Computed values

When rhombohedral AlScMnO4 (space group No. 160) is calculated with r²SCAN+U+rVV10, the ρ is 4.09 g/cm^3 and the energy above the convex hull of competing phases is 48 meV atom⁻¹.
When CsMn2Te2 (space group Fmmm) is calculated with DFT (r2SCAN), the ρ is 5.29 g/cm^3, the energy above the convex hull of competing phases is 129 meV atom⁻¹, the atomization energy per atom is 3.08 eV/atom and the density of states at the Fermi level is 0.26 per eV per atom.
We ran DFT-PBE on Zr6FeIn2 (space group P-62m) and found that its ρ is 7.10 g/cm^3, its energy above the convex hull of competing phases is 24 meV atom⁻¹, its atomization energy per atom is 5.43 eV/atom and its density of states at the Fermi level is 1.41 per eV per atom.
We ran r²SCAN+rVV10 on monoclinic U2PbO4Cl4 (space group No. 11) and found that its ρ is 6.17 g/cm^3, its energy above the convex hull of competing phases is 22 meV atom⁻¹ and its atomization energy per atom is 5.52 eV/atom.
We ran r²SCAN+rVV10 on monoclinic CrNa2Cl4 (space group No. 14) and found that its ρ is 2.60 g/cm^3, its energy above the convex hull of competing phases is 7 meV atom⁻¹ and its atomization energy per atom is 3.45 eV/atom.
When orthorhombic VLaO4 (space group No. 63) is calculated with DFT (r2SCAN), the ρ is 4.67 g/cm^3, the energy above the convex hull of competing phases is 35 meV atom⁻¹ and the atomization energy per atom is 6.58 eV/atom.
When tetragonal Rh2BaP2 (space group No. 139) is calculated with r²SCAN+rVV10, the ρ is 6.88 g/cm^3, the energy above the convex hull of competing phases is -93 meV atom⁻¹, the atomization energy per atom is 5.29 eV/atom and the density of states at the Fermi level is 0.62 per eV per atom.
When hexagonal CaNa5SiP (space group No. 187) is calculated with DFT (r2SCAN), the ρ is 1.75 g/cm^3, the energy above the convex hull of competing phases is 94 meV atom⁻¹ and the atomization energy per atom is 2.24 eV/atom.
We ran DFT (r2SCAN) on orthorhombic InLiSe2 (space group No. 26) (no spin) and found that its ρ is 4.41 g/cm^3 and its atomization energy per atom is 3.31 eV/atom. In experiments on InLiSe2 (orthorhombic, Pna21), the density is 4.47 g/cm³.
When tetragonal MnBaS4 (space group No. 122) is calculated with DFT (r2SCAN), the ρ is 3.27 g/cm^3, the energy above the convex hull of competing phases is 178 meV atom⁻¹ and the atomization energy per atom is 3.91 eV/atom.
We ran r²SCAN+rVV10 on ScBeCH (space group P-6m2) and found that its ρ is 3.51 g/cm^3, its energy above the convex hull of competing phases is 35 meV atom⁻¹, its atomization energy per atom is 5.09 eV/atom and its density of states at the Fermi level is 0.01 per eV per atom.
When tetragonal Ba2MnO4F2·H2O (space group No. 113) is calculated with r²SCAN+U, the ρ is 4.23 g/cm^3 and the energy above the convex hull of competing phases is 66 meV atom⁻¹.
When tetragonal Cd3Cu2Se4 (space group No. 115) is calculated with r²SCAN+rVV10, the ρ is 5.96 g/cm^3, the energy above the convex hull of competing phases is 87 meV atom⁻¹ and the atomization energy per atom is 3.01 eV/atom.
When trigonal Pt2TeSe3 (space group No. 156) is calculated with DFT (r2SCAN), the ρ is 8.58 g/cm^3, the energy above the convex hull of competing phases is 24 meV atom⁻¹ and the atomization energy per atom is 3.96 eV/atom.
We ran r²SCAN+rVV10 on monoclinic HBr2 (space group No. 12) and found that its ρ is 3.60 g/cm^3, its energy above the convex hull of competing phases is 5 meV atom⁻¹ and its atomization energy per atom is 1.94 eV/atom.
When cubic NiSi2 (space group No. 225) is calculated with DFT (r2SCAN), the ρ is 4.89 g/cm^3, the atomization energy per atom is 5.01 eV/atom and the density of states at the Fermi level is 0.268 per eV per atom. Experimentally, it has a density of 4.83 g/cm³.
When Cu5Mn4F18 (space group C2) is calculated with DFT (r2SCAN), the ρ is 4.52 g/cm^3 and the atomization energy per atom is 4.09 eV/atom.
We ran r²SCAN+U on NiPtRh2O6 (space group R3) and found that its ρ is 8.73 g/cm^3.
We ran r²SCAN+U on triclinic CrMn3O6 (space group No. 1) and found that its ρ is 5.11 g/cm^3 and its energy above the convex hull of competing phases is 69 meV atom⁻¹.
We ran r²SCAN+rVV10 on orthorhombic CaLiAs (space group No. 62) and found that its ρ is 3.34 g/cm^3, its energy above the convex hull of competing phases is -98 meV atom⁻¹ and its atomization energy per atom is 3.54 eV/atom.
We ran DFT (r2SCAN) on trigonal Au3Ag3K2S4 (space group No. 164) and found that its ρ is 5.73 g/cm^3, its energy above the convex hull of competing phases is 40 meV atom⁻¹ and its atomization energy per atom is 3.18 eV/atom.
When cubic HfCoF6 (space group No. 225) is calculated with DFT (r2SCAN), the ρ is 4.48 g/cm^3, the energy above the convex hull of competing phases is 24 meV atom⁻¹ and the atomization energy per atom is 5.41 eV/atom.
When rhombohedral InMg3 (space group No. 166) is calculated with DFT (r2SCAN), the ρ is 3.51 g/cm^3, the energy above the convex hull of competing phases is -9 meV atom⁻¹, the atomization energy per atom is 2.00 eV/atom and the density of states at the Fermi level is 0.40 per eV per atom.
When tetragonal Cu2TlS2 (space group No. 139) is calculated with r²SCAN+rVV10, the ρ is 7.01 g/cm^3, the energy above the convex hull of competing phases is -27 meV atom⁻¹, the atomization energy per atom is 3.71 eV/atom and the density of states at the Fermi level is 0.50 per eV per atom.